{"compound": "Sc2Fe3Ge4", "space_group": "Fmmm", "method": "r2SCAN+SOC", "bound on the energy product [kJ/m³]": 58, "spin magnetisation [T]": 0.54}